Computed values

formula & space group & case & functional & remark & result \\
\hline
Al(110) + 17.8 Cl/nm² (adsorbed on the bare surface) & - & 0.90 nm² cell & r2SCAN+rVV10 & a rebuilt layer, which a real surface needn't reach; from a provisional projection & mean ICOHP of the intact back bonds to Al before the modification (surface Al bonded to 1 Cl of the added atoms) -1.90 eV; mean ICOHP of the intact back bonds to Al after the modification (surface Al bonded to 1 Cl of the added atoms) -2.06 eV \\
gaseous YCl3(AsH3) & - & name: (arsine)trichloroyttrium & B2GP-PLYP-D3(BJ)//ωB97X-D3(BJ) & not checked against measurements & vertical ionization energy 10.87 eV; adiabatic ionization energy 9.65 eV; vertical electron affinity 0.40 eV; adiabatic electron affinity 0.98 eV; anion vertical detachment energy 1.39 eV \\
the reaction CH3C(CH)CHC(CH2)CH2* + O* → CH3C(C)CHC(CH2)CH2* + OH* on Ru(10-15) & - & - & RPBE//rev-vdW-DF2 & - & activation barrier from the separately adsorbed reactants 1.33 eV \\
CF$_{3}$CH$_{2}$OCF$_{2}$CHF$_{2}$ → CHF$_{2}$CFOCH$_{2}$CF$_{3}$ + F (gas phase) & - & parent molecule: 1,1,2,2-tetrafluoroethyl 2,2,2-trifluoroethyl ether & ωB97M-V//ωB97X-D3(BJ) & not checked against measurements & bond dissociation energy at 0 K 5.26 eV \\
an adatom of Hf on free-standing monolayer h-BN & - & - & dielectric-dependent range-separated hybrid r2SCAN & such values missed their lab check & transition level above valence band (+1/0) 3.48 eV; transition level relative to the vacuum level (+1/0) -4.37 eV; transition level above valence band (0/-1) 6.65 eV; transition level relative to the vacuum level (0/-1) -1.20 eV \\
PdAsS & P2$_{1}$3 & r2SCAN structure & r2SCAN meta-GGA & - & mean Fermi velocity 3.71 ×10⁵ m/s \\
α-cristobalite SiO$_{2}$(101) slab with single (Q3) silanols at a coverage of 4.9 nm⁻² & - & N atom (in C10H29N4Ta; bonded to C and Ta) of reacted Ta(NtBu)(NMe2)3 (turned into C10H29N4Ta (with H2 from the slab, on O)), coverage 0.61 per nm² & r2SCAN on r2SCAN+rVV10 geometries & other products may be lower & Bader charge of N (ground state) -1.22 e; Bader charge of N (with the core hole, counting its charge) -1.09 e; adsorbate's gain of Bader electrons with the core hole (which overstates the charge transfer) 0.14 \\
AlMe3 adsorbed on β-Si3N4(0001) with 6.0 F and 6.0 NH per nm² & - & coverage 0.67 per nm², reacted: split into AlC2H6F (with F from the surface, unbound) and CH3 (on Si), 1 Al-C bond opened & ωB97M-V//r2SCAN+rVV10 & not checked against measurements; counts from the monomer, though the vapour can be largely dimers; other products may be lower & reactive adsorption energy from the gas (negative if exothermic) -0.98 eV \\
SiH$_{3}$F on Si-terminated CoSi$_{2}$(111) & - & - & rev-vdW-DF2 & - & zero-point energy change on adsorption 0.02 eV; net Bader charge on the adsorbate -0.04 e; work function change on adsorption (one adsorbate per 1.12 nm²) 0.41 eV; highest harmonic wavenumber of the adsorbate 2167 cm-1 \\
bare TiN(100) surface & - & reaction Si2H6 → SiH3* + SiH3* (dissociative adsorption), 1.16 nm² cell & rev-vdW-DF2//r2SCAN+rVV10 & r2SCAN+rVV10 missed its lab check on barriers & activation barrier (from the adsorbed state) 0.29 eV; transition-state energy (relative to the separated reactants) -0.48 eV; reverse barrier 0.28 eV; overall barrier (largest rise from any state to a later one) 0.29 eV \\
wurtzite AlN(0001) capacitor with short-circuited Rh(001) electrodes & - & 8 cation planes thick, fcc Rh strained to fit the film, abrupt single-domain model & PBEsol on r2SCAN+rVV10 geometries & the same calculation in HSE06 missed its lab check & electron barrier (interface that the polarization points away from) 2.79 eV; electron barrier (interface that the polarization points toward) 2.72 eV; hole barrier (interface that the polarization points away from) 1.43 eV; hole barrier (interface that the polarization points toward) 1.50 eV \\
clean 2×1-reconstructed Si(001) with two top layers of Ge & - & neutral Al atom on Si's site, 2.36 nm² cell & RPBE//r2SCAN+rVV10 & r2SCAN+rVV10 missed its lab check; includes a rearrangement of the surface & segregation energy from the ninth atomic layer to the third atomic layer (under a dimer row) (negative if favourable) -0.42 eV \\
electron-induced dipolar dissociation of gaseous MoOFCl into O⁻ and MoFCl⁺ & - & - & CCSD(T)//ωB97X-D3(BJ) & not checked against measurements; some of this molecule's thresholds have a large triples correction & thermochemical threshold energy at 0 K 14.17 eV \\
tetragonal (P42/nmc) Hf0.5Zr0.5O2 with Co on 6.25% of the cation sites and compensating vacancies on 3.12% of the O sites & - & stress-free, one quasi-random Hf15Zr15Co2O62 cell & r2SCAN+rVV10 & - & mean Bader charge of Co 1.38 e; mean Bader charge of Hf 2.73 e; mean Bader charge of Zr 2.69 e; mean Bader charge of O -1.36 e \\
VSi2 & P6222 & free-standing 0.74 nm thick (10-10) film, 11 atomic layers, both faces Si-terminated and cut 0.64 Å above the next Si layer & r2SCAN meta-GGA & not checked against measurements & excess energy over the bulk crystal (0 K, surplus atoms referred to diamond Si) 0.437 eV/atom; excess energy per nominal surface area (0 K, surplus atoms referred to diamond Si) 2.08 J/m² \\
pair of neutral K and Hg atoms in vacuum & - & lowest electronic state found, head-on collision, by centre-of-mass energy & scalar-relativistic MP2 & not checked against measurements & distance of closest approach (at 1000 eV) 0.633 Å; distance of closest approach (at 3000 eV) 0.4444 Å \\
amorphous In-Ga-Zn oxide (In:Ga:Zn = 1:3:6) & - & Zn atom (bonded to 5 O; 3.31 Å from the defect) at an O vacancy (charge 0; the missing O was bonded to 1 In, 1 Ga and 1 Zn; nearest metals Ga at 1.7 Å, In at 1.8 Å, Zn at 2.5 Å, Zn at 3.3 Å and Zn at 3.5 Å) & r2SCAN meta-GGA & such values missed their lab check; a learned potential made the glass; the sign means little, as η is near 1 & quadrupole coupling C_Q of ⁶⁷Zn 21.8 MHz; field-gradient asymmetry η 0.91 \\
O interstitial in an Mo(110)/amorphous Al$_{2}$O$_{3}$/Mo(110) stack & - & 8.8 Å from the electrode's outer plane at interface 1, in the amorphous Al2O3, 8.9×10¹³ per cm² & HSE06 hybrid DFT & one site in one model; includes another atom's leaving its site & charge state at the electrode's Fermi level -2 e; number of Bader electrons that the electrode gains from the defect -0.75; length of the O atom's shortest bond, to Al 1.73 Å; Bader charge of the O atom -1.72 e \\
In$_{2}$O$_{3}$ in the amorphous phase & - & In atom (bonded to 5 O; 2.85 Å from the defect) at interstitial H (charge +1; as a hydroxyl; nearest metals In at 2.6 Å, In at 2.6 Å, In at 2.9 Å, In at 3.0 Å and In at 3.2 Å) & HSE06 on r2SCAN geometries & such values missed their lab check, which had only other elements; a learned potential made the glass & quadrupole coupling C_Q of ¹¹⁵In -262 MHz \\
wurtzite ZnO & - & Mo replacing Zn (Mo$_{\mathrm{Zn}}$) & DD-RSH-CAM & - & zero phonon line (electron capture at charge +3) 2.01 eV; relaxation energy (electron capture at charge +3) 1.01 eV; mean phonon energy (electron capture at charge +3) 88 meV; classical barrier to nonradiative capture (electron capture at charge +3) 0.24 eV; emission peak if radiative (electron capture at charge +3) 0.99 eV; emission width at 300 K (electron capture at charge +3) 0.73 eV \\
Cu on Hf's site in free-standing monolayer 1T-HfS2 & - & - & HSE06 hybrid DFT & such sites, shapes and spins missed their lab check & net spin moment (charge -2) 1 μB \\
Si(100)-(2×1):H with one H per dimer atom & - & reaction Ru(chd)(CO)3 → Ru(chd)(CO)2* + CO (Ru(chd)(CO)3 = tricarbonyl(1,3-cyclohexadiene)ruthenium), 1.18 nm² cell & rev-vdW-DF2//r2SCAN+rVV10 & not checked against measurements & reaction energy (from the separated reactants to the adsorbed products) 0.36 eV; reaction energy (from the separated reactants to the separated products) 0.51 eV; desorption energy of the gaseous product 0.15 eV \\
the aqueous cleavage of the Si-N bond of Si(NH2)2F-NHSiH3 (a cluster model of silicon nitride) by H2F3⁻ & - & 3 further explicit waters, etchant at 1 mol/L, associative path & PBE0-D3(BJ)/SMD//B3LYP-D4 & this method missed its lab check & Gibbs energy of the reactant complex relative to the separated reactants (25 °C) 10.4 kJ/mol; Gibbs energy of the first transition state relative to the separated reactants (Si-F forms, 25 °C) 37.9 kJ/mol; Gibbs energy of the first intermediate relative to the separated reactants (adduct, 25 °C) -34.8 kJ/mol; Gibbs energy of the second transition state relative to the separated reactants (H transfer, 25 °C) -22.9 kJ/mol; Gibbs energy of the second intermediate relative to the separated reactants (adduct, 25 °C) -40.5 kJ/mol; Gibbs energy of the third transition state relative to the separated reactants (Si-O forms, 25 °C) -9.7 kJ/mol \\
wurtzite ZnO with Ca on 41.7% of the cation sites & - & stress-free, one quasi-random Zn28Ca20O48 cell, single domain & r2SCAN+rVV10 & this method missed its lab check; uncertain, as one strain is very soft & piezoelectric constant d33 97.9 pm/V; piezoelectric constant d31 -37.0 pm/V; piezoelectric constant d15 -8.0 pm/V \\